Simulation summary

At the LDA on r2SCAN+rVV10 geometries level, an unsupported 6-cation-layer ZrO2 (101) slab cleaved from the tetragonal P42/nmc phase (Miller indices on a 3.6 × 3.6 × 5.2 Å lattice, bare, 1 Y dopant(s) on Zr sites + 1 H interstitial(s) per 45 Å², dopants in the first cation plane) (remark: the same calculation in r2SCAN+rVV10 missed its lab check; the doped film is only metastable with the dopants in the middle) shows a ΔE_seg of Y from the middle of the slab (favorable if < 0) of -2.015 eV per Y.
According to r2SCAN+rVV10, a free-standing Hf0.5Zr0.5O2 slab (parent phase: monoclinic P21/c, orientation: (001), cation layers: 6) (Hf and Zr in alternate planes, 2×1 cell, bare, doped with 1 Y for Hf and 1 interstitial H per 53 Å² cell, dopants in the second cation layer at the face with the lower vacuum level before doping) (remark: this method missed its lab check; includes a move of the H to the surface) has a ΔE_seg of Y from the middle of the slab (favorable if < 0) of -0.975 eV per Y.
At the r2SCAN on r2SCAN+rVV10 geometries level, a free-standing (110) film of 6 cation layers cut from rutile (P42/mnm) TiO2 (2×1 cell, bare, doped with 2 Y for Ti and 1 O vacancy per 38 Å² cell, dopants in the second cation layer) (remark: the same calculation in r2SCAN+rVV10 missed its lab check) shows a ΔE_seg of Y from the middle of the slab (favorable if < 0) of -0.247 eV per Y.